First-principles data

Ga2HfBr4Cl2 [C2/m] / r2SCAN+rVV10 / modulus of the hafnium nuclear quadrupole coupling e²Qq/h: 1068 MHz / frequency of the uppermost Hf NQR line: 228 MHz / bromine electric field gradient (V<sub>zz</sub>): -10.9 ×10²¹ V/m² / Br-site field-gradient asymmetry parameter: 0.60 / modulus of the bromine nuclear quadrupole coupling e²Qq/h: 81.6 MHz / frequency of the uppermost Br NQR line: 43.2 MHz
Cu<sub>3</sub>DyS<sub>3</sub> [R-3] / r2SCAN meta-GGA / modulus of the sulfur nuclear quadrupole coupling e²Qq/h: 1.44 MHz / frequency of the uppermost S NQR line: 0.740 MHz
monoclinic ordered KBa<sub>0.5</sub>Sr<sub>0.5</sub>Br<sub>3</sub> [P2<sub>1</sub>/c] / r2SCAN+rVV10 / modulus of the barium nuclear quadrupole coupling e²Qq/h: 9.23 MHz / frequency of the uppermost Ba NQR line: 4.90 MHz / strontium electric field gradient (V<sub>zz</sub>): 1.01 ×10²¹ V/m² / Sr-site field-gradient asymmetry parameter: 0.92 / modulus of the strontium nuclear quadrupole coupling e²Qq/h: 7.48 MHz / frequency of the uppermost Sr NQR line: 1.16 MHz
hexagonal Mg<sub>3</sub>PdIn<sub>3</sub>Ge<sub>2</sub> [P-62m] / r2SCAN meta-GGA / modulus of the palladium nuclear quadrupole coupling e²Qq/h: 77.9 MHz / frequency of the uppermost Pd NQR line: 23.4 MHz / indium electric field gradient (V<sub>zz</sub>): 4.72 ×10²¹ V/m² / In-site field-gradient asymmetry parameter: 0.91 / modulus of the indium nuclear quadrupole coupling e²Qq/h: 88.1 MHz / frequency of the uppermost In NQR line: 13.6 MHz
Fr2TlMo3F12 [R-3m] / r2SCAN+U / modulus of the molybdenum nuclear quadrupole coupling e²Qq/h: 5.87 MHz / frequency of the uppermost Mo NQR line: 1.75 MHz
tetragonal ScHf<sub>2</sub>Ni<sub>2</sub> [P4/mbm] / r2SCAN meta-GGA / modulus of the hafnium nuclear quadrupole coupling e²Qq/h: 1076 MHz / frequency of the uppermost Hf NQR line: 230 MHz / nickel electric field gradient (V<sub>zz</sub>): 5.30 ×10²¹ V/m² / Ni-site field-gradient asymmetry parameter: 0.49 / modulus of the nickel nuclear quadrupole coupling e²Qq/h: 20.8 MHz / frequency of the uppermost Ni NQR line: 10.8 MHz
orthorhombic TaFeCoNi [Pmmm] / r2SCAN meta-GGA / modulus of the nickel nuclear quadrupole coupling e²Qq/h: 5.61 MHz / frequency of the uppermost Ni NQR line: 3.06 MHz
AlZnAg<sub>2</sub>S<sub>4</sub> [I-4] / r2SCAN meta-GGA / modulus of the aluminum nuclear quadrupole coupling e²Qq/h: 0.361 MHz / frequency of the uppermost Al NQR line: 0.108 MHz / sulfur electric field gradient (V<sub>zz</sub>): -1.90 ×10²¹ V/m² / S-site field-gradient asymmetry parameter: 0.73 / modulus of the sulfur nuclear quadrupole coupling e²Qq/h: 3.19 MHz / frequency of the uppermost S NQR line: 1.73 MHz
orthorhombic Sc<sub>5</sub>Ga<sub>2</sub>Ge<sub>2</sub> [Cmce] / r2SCAN meta-GGA / modulus of the germanium nuclear quadrupole coupling e²Qq/h: 34.0 MHz / frequency of the uppermost Ge NQR line: 5.63 MHz
orthorhombic Mg<sub>2</sub>Ag<sub>8</sub>Zn [Imm2] / r2SCAN meta-GGA / modulus of the zinc nuclear quadrupole coupling e²Qq/h: 5.58 MHz / frequency of the uppermost Zn NQR line: 1.52 MHz
orthorhombic CaCuIn<sub>3</sub> [Pnma] / r2SCAN meta-GGA / modulus of the copper nuclear quadrupole coupling e²Qq/h: 4.06 MHz / frequency of the uppermost Cu NQR line: 2.06 MHz
tetragonal LiLa<sub>2</sub>Pt<sub>4</sub>Si<sub>3</sub> [P-4m2] / r2SCAN meta-GGA / modulus of the lanthanum nuclear quadrupole coupling e²Qq/h: 35.0 MHz / frequency of the uppermost La NQR line: 7.51 MHz
rhombohedral Mg<sub>3</sub>CoCl<sub>8</sub> [R-3m] / r2SCAN+U+rVV10 / modulus of the cobalt nuclear quadrupole coupling e²Qq/h: 87.9 MHz / frequency of the uppermost Co NQR line: 18.8 MHz
K3MnRe2O9 [P-3m1] / r2SCAN+U / modulus of the rhenium nuclear quadrupole coupling e²Qq/h: 19.4 MHz / frequency of the uppermost Re NQR line: 5.82 MHz
orthorhombic Ta<sub>2</sub>MoSi<sub>6</sub> [C222] / r2SCAN meta-GGA / modulus of the molybdenum nuclear quadrupole coupling e²Qq/h: 1.52 MHz / frequency of the uppermost Mo NQR line: 0.412 MHz
C5H3BrN2S [P21/c] / r2SCAN+rVV10 / modulus of the bromine nuclear quadrupole coupling e²Qq/h: 591 MHz / frequency of the uppermost Br NQR line: 296 MHz
rhombohedral PdCu<sub>3</sub>Au<sub>3</sub> [R-3] / r2SCAN meta-GGA / modulus of the copper nuclear quadrupole coupling e²Qq/h: 7.76 MHz / frequency of the uppermost Cu NQR line: 4.17 MHz
CsKAgF6 [C2] / r2SCAN meta-GGA / modulus of the potassium nuclear quadrupole coupling e²Qq/h: 3.98 MHz / frequency of the uppermost K NQR line: 2.00 MHz / silver electric field gradient (V<sub>zz</sub>): -19.8 ×10²¹ V/m² / Ag-site field-gradient asymmetry parameter: 0.00
orthorhombic CaInAl [Pnma] / r2SCAN meta-GGA / modulus of the indium nuclear quadrupole coupling e²Qq/h: 70.8 MHz / frequency of the uppermost In NQR line: 11.7 MHz / aluminum electric field gradient (V<sub>zz</sub>): 1.04 ×10²¹ V/m² / Al-site field-gradient asymmetry parameter: 0.31 / modulus of the aluminum nuclear quadrupole coupling e²Qq/h: 3.67 MHz / frequency of the uppermost Al NQR line: 1.08 MHz
hexagonal Mg<sub>3</sub>Rh<sub>3</sub>CuZn<sub>2</sub> [P-62m] / r2SCAN meta-GGA / modulus of the zinc nuclear quadrupole coupling e²Qq/h: 5.02 MHz / frequency of the uppermost Zn NQR line: 1.51 MHz
SrCaLaSbO6 [Pc] / r2SCAN meta-GGA / modulus of the calcium nuclear quadrupole coupling e²Qq/h: 0.609 MHz / frequency of the uppermost Ca NQR line: 0.118 MHz / lanthanum electric field gradient (V<sub>zz</sub>): -12.3 ×10²¹ V/m² / La-site field-gradient asymmetry parameter: 0.32 / modulus of the lanthanum nuclear quadrupole coupling e²Qq/h: 61.4 MHz / frequency of the uppermost La NQR line: 13.0 MHz
tetragonal Na<sub>2</sub>LiTaSe<sub>4</sub> [P-42m] / r2SCAN+rVV10 / modulus of the lithium nuclear quadrupole coupling e²Qq/h: 0.043 MHz / frequency of the uppermost Li NQR line: 0.021 MHz / tantalum electric field gradient (V<sub>zz</sub>): -3.58 ×10²¹ V/m² / Ta-site field-gradient asymmetry parameter: 0.00 / modulus of the tantalum nuclear quadrupole coupling e²Qq/h: 274 MHz / frequency of the uppermost Ta NQR line: 58.8 MHz
monoclinic TiNb<sub>2</sub>S<sub>6</sub> [C2/m] / r2SCAN+rVV10 / modulus of the niobium nuclear quadrupole coupling e²Qq/h: 50.4 MHz / frequency of the uppermost Nb NQR line: 8.39 MHz
orthorhombic ordered Hf<sub>0.5</sub>Zr<sub>0.5</sub>Ge<sub>2</sub> [Amm2] / r2SCAN meta-GGA / modulus of the zirconium nuclear quadrupole coupling e²Qq/h: 7.56 MHz / frequency of the uppermost Zr NQR line: 2.12 MHz